Simulation summary

Task: estimate the RPBE result for Ag-for-Si substitution at the (112)[1-10] symmetric tilt grain boundary in MoSi2 with the C11b structure (solute coverage of one atom per 0.82 nm²) (remark: not checked against measurements; the solute relaxes over 1 Å off that site).
Answer: energy change on moving the solute from a substitutional site in bulk MoSi2 to the most stable segregation site -0.87 eV

Task: estimate the RPBE result for As substituting for Si at the coincidence interface of tetragonal MoSi2(110) with Si-terminated 3C-SiC(111) (solute coverage 1 atom per 0.71 nm², 4:9 coincidence cell, 0.1° rotation, SiC strained -2% and -2.3%) (remark: not checked against measurements; an idealized interface, with no sites tried inside the SiC).
Answer: energy change on moving the solute from a substitutional site in bulk MoSi2 to the most stable segregation site -0.76 eV

Q: What does r2SCAN meta-GGA give for Cl substituting for Si at the coincidence interface of tetragonal MoSi2(110) with Ti-terminated TiN(111) (one solute atom per 0.71 nm², matched at 4:9 surface cells, rotated by 0.1°, TiN strained by 0.9% and 0.6%) (remark: not checked against measurements; an idealized interface, with no sites tried inside the TiN)?
A: The energy change on moving the solute from a substitutional site in bulk MoSi2 to the most stable segregation site is -1.66 eV.